First-principles data

Crystal	Case	Theory	Remark	Result
HfI4 on an unpassivated Si(100) wafer surface, p(2×2) with buckled dimers	molecular adsorption, coverage 0.85 nm⁻²	HSE06-D3//r2SCAN+rVV10	the same calculation in r2SCAN+rVV10 missed its lab check	ΔE_ads (negative means binding) -2.80 eV
BuNH2 adsorbed on Mo(110), with half a layer of O in threefold hollows (2×1)	coverage 0.89 per nm², intact	vdW-DF2	not checked against measurements	ΔE_ads (negative means binding) -1.20 eV
BMe3 adsorbed on hydroxylated α-Al2O3(0001), with 15.3 bridging OH per nm²	molecular adsorption, coverage 0.73 nm⁻²	HSE06-D3//r2SCAN+rVV10	not checked against measurements	ΔE_ads (negative means binding) -0.60 eV
AlH3(N(CH3)3) on Ni(111)	-	optB88-vdW//rev-vdW-DF2	the same calculation in rev-vdW-DF2 missed its lab check	binding energy to the surface (negative if bound) -2.79 eV; ΔE_form (ref. Al(s), CH4(g), NH3(g), H2(g)) -0.41 eV
H2O on beta-Si3N4 (10-10) having 4.5 NH2/nm² plus 4.5 NH/nm²	molecular adsorption, coverage 0.76 nm⁻²	ωB97M-V//r2SCAN+rVV10	not checked against measurements	ΔE_ads (negative means binding) -0.54 eV
AlHMe2 adsorbed on α-cristobalite SiO2(101) with 2.4 OSiMe3 and 2.4 OH per nm²	molecular adsorption, coverage 0.61 nm⁻²	RPBE-D3//r2SCAN+rVV10	not checked against measurements; distant slab atoms move, so it may depend on the cell's size; one of several forms of this termination; counts from the monomer, though the vapour can be largely dimers	ΔE_ads (negative means binding) -0.88 eV
HexSH adsorbed on Ru(0001), with a quarter layer of O in hcp hollows (2×2)	molecular adsorption, coverage 0.99 nm⁻²	vdW-DF2	not checked against measurements	ΔE_ads (negative means binding) -1.42 eV
C6H6 adsorbed on Ir(111)	-	optB88-vdW//rev-vdW-DF2	the same calculation in rev-vdW-DF2 missed its lab check	binding energy to the surface (negative if bound) -2.04 eV; formation energy referenced to gas-phase CH4 and H2 4.23 eV
trifluoroacetylacetone (enol) adsorbed on bare Ge(100), with buckled dimers (p(2×2))	molecular adsorption, coverage 0.78 nm⁻²	rev-vdW-DF2//r2SCAN+rVV10	the same calculation in r2SCAN+rVV10 missed its lab check	ΔE_ads (negative means binding) -1.20 eV
PF3 adsorbed on Co/Si-terminated CoSi2(110)	-	optB88-vdW//rev-vdW-DF2	the same calculation in rev-vdW-DF2 missed its lab check	binding energy to the surface (negative if bound) -1.47 eV; formation energy relative to HF(g), PH3(g) and H2(g) -3.01 eV
tricarbonyl(2,3-dimethylbutadiene)ruthenium adsorbed on hydroxylated anatase TiO2(001), with 4.7 terminal OH per nm²	molecular adsorption, coverage 0.78 nm⁻²	ωB97M-V//r2SCAN+rVV10	not checked against measurements; the real surface's reconstruction is left out	ΔE_ads (negative means binding) -0.79 eV
amorphous HfO2 with 6.7 F per nm², with adsorbed PH3	molecular adsorption, coverage 0.84 nm⁻²	HSE06-D3//r2SCAN+rVV10	not checked against measurements; one small patch, and a learned potential made the glass; the surface is metastable, as it has a lower form; a bond of the surface opens	ΔE_ads (negative means binding) -0.94 eV